Calculations on tricarbonyl(2,3-dimethylbutadiene)ruthenium adsorbed on a full inhibitor layer of (dimethylamino)trimethylsilane (bound by SiMe3(NMe2) + H* → SiC3H9* + C2H7N; 2.8 per nm²) on amorphous SiO2 with 4.1 OH per nm² (1.45 nm² cell) with HSE06-D3(BJ)//r2SCAN+rVV10 (remark: not checked against measurements; one patch of a glass that a learned potential made; the slab has a lower form) yield a molecular ΔE_ads (negative for binding) of -0.61 eV.
With rev-vdW-DF2//r2SCAN+rVV10, we obtain for tricarbonyl(2,3-dimethylbutadiene)ruthenium adsorbed on a full inhibitor layer of butanethiol (bound by BuSH → C4H9S* + ½ H2; 5.6 per nm²) on bare TiN(100) (1.78 nm² cell) (remark: not checked against measurements; its electronic state is in doubt; the reference layer relaxed to a lower form) a molecular ΔE_ads (negative for binding) of -0.40 eV.
With optB88-vdW//r2SCAN+rVV10, we obtain for pivalic acid adsorbed on amorphous Si3N4 with 4.3 NH2 and 4.3 NH per nm² (1.16 nm² cell) (remark: not checked against measurements; one patch of a glass that a learned potential made; the slab has a lower form) a molecular ΔE_ads (negative for binding) of -1.14 eV.
Calculations on (cyclopentadienyl)tris(dimethylamido)hafnium adsorbed on a full inhibitor layer of octylphosphonic acid (bound by OctPO3H2 → PC8H18O3* + ½ H2; 5.4 per nm²) on bare W(110) surface (1.48 nm² cell) with r2SCAN+rVV10 (remark: not checked against measurements) yield a molecular ΔE_ads (negative for binding) of -0.57 eV.
Calculations on Mo(CO)6 adsorbed on Si(100)-(2×1), with one OH and one H on each dimer, and every OH on the same side of the row (1.18 nm² cell) with optB88-vdW//r2SCAN+rVV10 (remark: not checked against measurements) yield a molecular ΔE_ads (negative for binding) of -0.61 eV.
Calculations on tricarbonyl(2,3-dimethylbutadiene)ruthenium adsorbed on a full inhibitor layer of 3-hexyne (bound by hexyne → C6H9* + ½ H2; 3.2 per nm²) on bare Ru(0001) (1.57 nm² cell) with r2SCAN+rVV10 (remark: not checked against measurements) yield a molecular ΔE_ads (negative for binding) of -0.50 eV.
Calculations on MoCl5 adsorbed on a full inhibitor layer of C6H6 (bound by C6H6 → C6H5* + ½ H2; 2.6 per nm²) on bare Mo(110) surface (1.54 nm² cell) with rev-vdW-DF2//r2SCAN+rVV10 (remark: not checked against measurements; the adsorbed precursor is ionized, so this holds only at about one per cell) yield a molecular ΔE_ads (negative for binding) of -1.45 eV.
Calculations on benzoic acid adsorbed on bare Cu(111) (0.88 nm² cell) with RPBE//r2SCAN+rVV10 (remark: not checked against measurements) yield a molecular ΔE_ads (negative for binding) of 0.73 eV.
Calculations on MoF6 adsorbed on amorphous HfO2 surface bearing 6.7 OH groups per nm² (1.19 nm² cell) with rev-vdW-DF2//r2SCAN+rVV10 (remark: not checked against measurements; includes a rearrangement of the surface; one patch of a glass that a learned potential made) yield a molecular ΔE_ads (negative for binding) of -2.10 eV.
Calculations on H2 adsorbed on a full inhibitor layer of methanethiol (bound by MeSH + OH* → CH3S* + H2O; 4.5 per nm²) on amorphous Al2O3 surface bearing 7.2 OH groups per nm² (1.11 nm² cell) with rev-vdW-DF2//r2SCAN+rVV10 (remark: r2SCAN+rVV10 missed its lab check on layers' densities and losses; one patch of a glass that a learned potential made; the slab has a lower form) yield a molecular ΔE_ads (negative for binding) of -0.10 eV.
Calculations on bis(ethylcyclopentadienyl)ruthenium adsorbed on a full inhibitor layer of trimethoxy(propyl)silane (bound by Si(nPr)(OMe)3 + H* → SiC5H13O2* + CH4O; 2.3 per nm²) on hydroxylated m-ZrO2(-111), bridging OH coverage 4.5 nm⁻² (1.33 nm² cell) with rev-vdW-DF2//r2SCAN+rVV10 (remark: not checked against measurements; includes a rearrangement of the surface) yield a molecular ΔE_ads (negative for binding) of -0.57 eV.